Simulation summary

Ti$_2$CuAg$_3$ [#187]
functional: TM
volume: 15.8 Å³ per atom

V$_6$PtIn [#200]
functional: r²SCAN
E$_{form}$: -0.19 eV per atom

SrCu$_2$S$_2$ [#139]
functional: HSE
E$_{form}$: -1.06 eV per atom

Ga$_2$BP$_3$ [#36], +1.5% axial strain in the [010] direction
functional: rSCAN
calculated energy gap: 1.25 eV

B$_3$N$_2$P [#119], +3% axial strain in the [100] direction
functional: PET-OMat-S (machine-learned potential)
strain energy per atom: 9.968 meV atom⁻¹
σ$_{uniaxial}$ (tensile > 0): 13.48 GPa

PtAl$_4$Si [#166]
functional: r²SCAN
E$_{form}$: -0.49 eV per atom

GaAlO$_3$ [#155]
functional: RPA@r2SCAN
E$_{form}$: -2.75 eV per atom

Zr$_3$N$_2$ [#166], at a pressure of 1.5 GPa
functional: PET-OMat-S (machine-learned potential)
softest optical mode frequency at q = 0 (negative if unstable): 108.7 cm^-1